IrSi in Pnma, Ni migration by the vacancy mechanism, on Ir's site, paired with a vacancy of Ir, axes b < a < c by RPBE on r2SCAN geometries (remark: not checked against measurements; an upper bound; activation energies built on it missed their lab check) → migration barrier (along [010]) 2.73 eV, upper bound on the migration barrier (within the (100) plane) 2.73 eV, upper bound on the migration barrier (in all three dimensions) 2.82 eV, top of the highest hop in which the guest moves (above the lowest guest-vacancy pair) 2.28 eV
TaN (tantalum(III) nitride) in Fm-3m, free-standing 0.99 nm diameter [100] nanowire, longitudinal transport at 300 K, one 32-atom Ta16N16 unit per period by PBEsol + non-self-consistent spin-orbit coupling on rescaled r2SCAN geometries (remark: not checked against measurements; functionals differ widely on its moments) → ballistic conductance 7.94 G₀, ballistic conductance per cross-sectional area 0.803 ×10¹⁵ S/m², ratio to the bulk's ballistic conductance per area 0.569, ratio to the bulk's conductivity (at the same constant relaxation time) 0.244
Mo(110), with half a layer of O in threefold hollows (2×1), C atom (bonded to 3 H and N; one of 2 alike) of intact adsorbed SiH3(NMe2), coverage 0.89 per nm² by r2SCAN on r2SCAN+rVV10 geometries (remark: at best metastable, as a reacted form is lower; the hole is probably overscreened in this small cell) → Bader charge of C (with the core hole, counting its charge) -0.75 e, adsorbate's gain of Bader electrons with the core hole (which overstates the charge transfer) 0.31
aqueous cleavage of the Ge-O bond of GeH2(GeH3)-OH (a cluster model of germanium) by F⁻, microsolvated by 3 extra waters, 1 mol/L etchant, associative route by ωB97M-V/C-PCM//B3LYP-D4 (remark: this method missed its lab check; rough, as its top isn't a saddle) → Gibbs energy barrier at 25 °C (largest rise from the reactants or any minimum reached first) 93.5 kJ/mol, log10 of the Eyring rate per bond in s⁻¹ (25 °C, 1 mol/L of etchant) -3.6
fourth intermediate in the aqueous cleavage of the Si-N bond of Si(NHSiH3)2F-NHSiH3 (a cluster model of silicon nitride) by HF with H3PO4, 3 further explicit waters, etchant at 1 mol/L, its parts already together, associative path; at this point: adduct by ωB97M-V/SMD//B3LYP-D4 → Si-N Wiberg bond order (bond to the leaving group) 0.66, intrinsic atomic orbital charge on the leaving N -1.18 e, Si-O Wiberg bond order (new bond) 0.46
Cl-Si(100) surface (2×1, 1 Cl on each dimer atom), etch step (*Si)2(*SiCl)SnCl + Cl2(g) → (*Si)(*SiCl)SnCl2 + *SiCl (Cl2 breaking the Sn-Si back bond; Sn in place of the reacting Si atom), simulation cell of 1.18 nm² by rev-vdW-DF2//r2SCAN+rVV10 (remark: r2SCAN+rVV10 missed its lab check on barriers; a higher saddle may lie on the way; a lower path may exist) → transition-state energy (relative to the separated reactants) 0.23 eV
gaseous NbCl5(C2H4)⁺, doublet, rearranged, cation of: pentachloro(ethylene)niobium by ωB97X-D3(BJ) → shortest Nb-Cl distance 2.209 Å, shortest Nb-C distance 3.831 Å
hydroxylated m-HfO2(001) with 7.6 bridging OH per nm², reaction O-H* + O-SiCl3* → (O)2SiCl2* + HCl (later ligand exchange; following O-H* + SiCl4 → O-SiCl3* + HCl; the grafted Si is bonded to two O and one OH of the surface), in-plane supercell area of 1.06 nm² by transition-state theory on rev-vdW-DF2//r2SCAN+rVV10 (remark: r2SCAN+rVV10 missed its lab check on barriers; the forward barrier counts from a state in which a bond has already changed; the products lie above the transition state) → log10 of the rate constant of crossing the barrier in s⁻¹ (from an intermediate, 100 °C) 3.9, log10 of the rate constant of crossing the barrier in s⁻¹ (from an intermediate, 200 °C) 5.8, log10 of the rate constant of crossing the barrier in s⁻¹ (from an intermediate, 300 °C) 7.1, log10 of the rate constant of crossing the barrier in s⁻¹ (from an intermediate, 400 °C) 8.0
SiH2CH3* dissociation to SiHCH3* and H* on NiSi(010) with mixed Ni/Si termination (indexed with b < a < c) by harmonic transition-state theory on r2SCAN+rVV10//rev-vdW-DF2 (remark: the same calculation in rev-vdW-DF2 missed its lab check on barriers; the path may not begin at the reactant's pose; no saddle, as the path falls straight to the products) → log10 of the backward rate constant in s⁻¹ (300 °C, per site at unit coverages) 6.7
β-Si3N4(0001) with 6.0 NH2 and 6.0 NH per nm², band of the Si-N stretch of NH2 bonded to Si (mixed with the motion of the slab's own bonds; 7 modes per cell) at the reacting site before the step N-H* + MoCl5 → N-MoCl4* + HCl, 1.5 nm² cell by rev-vdW-DF2 → mean length of the stretching bonds 1.741 Å
Ti2CN in I41/amd, Cl(i) diffusion, at rest Cl takes a site of C and pushes that atom out, at the highest saddle for diffusion in three dimensions, Cl next to 2 N and 4 Ti and 2 C, host N displaced off the lattice sites by r2SCAN meta-GGA (remark: rough, from a coarse k-mesh) → relaxation volume 24.7 Å³
bare Ir(111), ordered monolayer of the phosphonic acid C6H2F5O3P (R-PO(OH)2 → RPO3H* + ½ H2, R = pentafluorophenyl), 2.62 molecules per nm², 1 per cell by r2SCAN+rVV10 on rev-vdW-DF2 geometries (remark: not checked against measurements) → work function of the uncoated surface 5.63 eV
the gas-phase dissociative electron attachment e⁻ + TiCl3(dmae) → TiCl3⁻ + dmae, dmae: 2-dimethylaminoethoxo by r2SCAN-D4//ωB97X-D3(BJ) (remark: not checked against measurements) → thermochemical threshold energy at 0 K 2.50 eV
LuSi (lutetium monosilicide) in Cmcm, off-center Cl on Lu's site by r2SCAN + defect scattering theory (remark: not checked against measurements; another form may be the real one) → residual resistivity in the dilute limit (averaged over directions) 72.3 μΩ cm per at.%, residual resistivity in the dilute limit (along a) 121 μΩ cm per at.%, residual resistivity in the dilute limit (along b) 78.7 μΩ cm per at.%, residual resistivity in the dilute limit (along c) 17.5 μΩ cm per at.%
a-InZnO (In:Zn = 5:1), O atom (neighbours In at 2.14 Å (which has 5 O), In at 2.18 Å (6 O), In at 2.18 Å (6 O), In at 2.37 Å (6 O); 3.35 Å from the defect) at an O vacancy (charge +2; the missing O was bonded to 2 In and 1 Zn; nearest metals Zn at 2.1 Å, In at 2.5 Å, In at 2.5 Å, Zn at 2.6 Å and In at 3.4 Å) by LAK ΔSCF on r2SCAN geometries (remark: not checked against measurements; a learned potential made the glass; without the cell's charged background, about 0.2 eV higher per unit of positive charge) → core-level O 1s binding-energy shift (relative to its element's mean in the defect-free film) -0.16 eV
a-InGaO (In:Ga = 2:1), O atom (bonded to 2 In and 1 Ga at 1.84 to 2.08 Å), no defects, quench #6 by LAK on r2SCAN geometries (remark: such values missed their lab check; a learned potential made the glass) → quadrupole coupling C_Q of ¹⁷O 4.75 MHz
interstitial oxygen near the interface between amorphous Al2O3 and the underlying amorphous InGa3Zn2O8, 2.2 Å into the amorphous InGa3Zn2O8 from interface 1, bonded to 1 Al + 1 In + 1 Zn at charge +2, bonded to 2 Al + 1 Ga + 1 Zn at charge -2, Fermi level at the VBM of amorphous InGa3Zn2O8, against O2 molecules by HSE06 hybrid DFT (remark: one site in one model; the defect moves or rebonds away from this site; not converged with the cell's size; not checked against measurements) → formation energy (charge +2) -2.02 eV
Cu at the coincidence-site interface formed by Ir(111) and wurtzite-type AlN(000-1) with N termination, area per solute 0.77 nm², supercell with 4:3 surface cells, rotation angle 30°, in-plane strains in AlN of 1% and 1% by RPBE (remark: not checked against measurements; an idealized interface, with no sites tried inside the AlN) → segregation energy from a substitutional site in bulk Ir (negative if bound) (most stable site) -0.47 eV
amorphous In-Zn oxide (In:Zn = 2:1), In atom (bonded to 5 O; 3.95 Å from the defect) at an O vacancy holding one H (charge +1; as H on metal; the missing O was bonded to 3 In and 1 Zn; nearest metals Zn at 2.0 Å, In at 2.1 Å, In at 2.2 Å, In at 2.8 Å and In at 3.5 Å) by HSE06 on r2SCAN geometries (remark: such values missed their lab check, which had only other elements; a learned potential made the glass) → quadrupole coupling C_Q of ¹¹⁵In 190 MHz
Ni at the coincidence interface between Mo(110) and bilayer graphene, energetically preferred site, 1.12 nm² of interface per solute atom, supercell of 16:22 surface unit cells, rotated 6.2°, graphene strain -0.1% and -2.6% by r2SCAN+rVV10 (remark: an idealized interface, with no sites tried inside the graphene) → shortest Ni-C distance from the solute 2.11 Å, shortest Ni-Mo distance from the solute 2.59 Å, Bader charge of the Ni solute -0.26 e, Voronoi volume of the Ni solute 13.4 Å³
InGaZnO4 (amorphous, quench rate = 3 K/ps), O atom (bonded to 2 In and 1 Zn; 3.84 Å from the defect) at an O vacancy holding one H (charge -1; as H on metal; the missing O was bonded to 3 Ga; nearest metals Ga at 1.7 Å, Ga at 2.0 Å, Ga at 2.2 Å, Ga at 3.0 Å and Zn at 3.3 Å) by r2SCAN meta-GGA (remark: not checked against measurements; a learned potential made the glass; metals trap two of the electrons, and in HSE06 such forms are almost never as stable as charge +1; without the cell's charged background, about 0.2 eV higher per unit of positive charge; with the core hole its sign may differ) → initial-state O 1s binding-energy shift (relative to its element's mean in the defect-free film) -0.14 eV, initial-state O 1s binding-energy shift (relative to the same atom without the defect) 0.09 eV
SiO2(101) (α-cristobalite, single SiOH: 4.9 nm⁻²), Cl atom (in C2H5Cl3Ta; bonded to Ta; accepting an H bond from O; one of 3 alike) of the adsorbed product of the step O-TaCl4* + BEt3 → O-TaEtCl3* + BEt2Cl (earlier: TaCl5 binds at O-H and loses Cl as HCl), surface concentration Γ = 0.61 nm⁻² by PBEsol ΔSCF on r2SCAN+rVV10 geometries (remark: not checked against measurements; the product may have lower forms) → core-level Cl 2p3/2 binding-energy shift (relative to Cl bonded to Ta in gaseous TaCl5, a mean over 5 such atoms) -1.04 eV
NbAl3 (niobium trialuminide) in I4/mmm, Os-on-Al substitution, most favorable crystallographically distinct site, rich conditions limited only by the pure elements or spontaneous vacancies, no other intermetallics or compounds included by RPBE on r2SCAN geometries (remark: not checked against measurements) → solution energy (Nb-rich, Os from bulk Os) 0.91 eV, solution energy (Al-rich, Os from bulk Os) 1.47 eV
anatase TiO2 in I41/amd, Co on Ti's site, charge -1, spin 2, about Cs symmetry, nucleus: Ti with 6 O at 1.87 to 2.00 Å, 3.78 Å from the atom with the most spin by HSE06 hybrid DFT (remark: hardly checked against measurements for such a metal) → principal ⁴⁷Ti hyperfine value (smallest in size) -0.58 MHz, principal ⁴⁷Ti hyperfine value (middle in size) -0.73 MHz, principal ⁴⁷Ti hyperfine value (largest in size) -1.33 MHz, core-polarization part of the isotropic ⁴⁷Ti hyperfine coupling 0.24 MHz